| Formula | Case | Method | Remark | Result |
|---|---|---|---|---|
| interstitial H atom close to the interface of HfO2/SiO2 with Si0.75Ge0.25(001) pseudomorphically strained to Si | 0.7 Å into the amorphous SiO2 from interface 4, the lower (001) face of Si0.75Ge0.25 against SiO2, bonded to 1 O at charge +1, bonded to 1 Si at charge -1 | r2SCAN | one site in one model; one charge is only metastable; not converged with the cell's size; its depth differs with its charge; the same calculation in HSE06 missed its lab check | thermodynamic charge-state transition energy (+1/-1) from the valence band top of Si0.75Ge0.25 -0.12 eV |
| silicon vacancy (V_Si) near the interface of SiO2 with (001)-oriented Si0.75Ge0.25 coherently strained to silicon | 4.8 Å from interface 2 on the Si0.75Ge0.25 side, at a site with 1 Ge and 3 Si nearest neighbours | TASK | one site in one model; one charge is only metastable; a nearby site is lower; a lower state of another sort isn't counted; the same calculation in HSE06 missed its lab check | thermodynamic charge-state transition energy (+1/0) from the valence band top of Si0.75Ge0.25 -0.36 eV |
| V_Si near the fully strained Si0.75Ge0.25/Si(001) heterointerface | 4.8 Å on the Si side of interface 1, site bonded to 4 Si atoms | HISS | one site in one model; one charge is only metastable; the same calculation in HSE06 missed its lab check | thermodynamic charge-state transition energy (+2/+1) from the valence band top of Si0.75Ge0.25 -0.10 eV |